First-principles data

[PBEsol (partly with r2SCAN force constants) + T-matrix and Boltzmann transport] 3C-carborundum, zinc-on-silicon substitution (Zn_Si), defects of charge -2 at 1 × 10²⁰ cm⁻³, no scattering by free electrons or holes (remark: the same calculation in r2SCAN missed its lab check on dopants that give free carriers; may not be converged in the phonon mesh): lattice thermal conductivity at 300 K (with only the defect's mass change) = 270 W/(m K)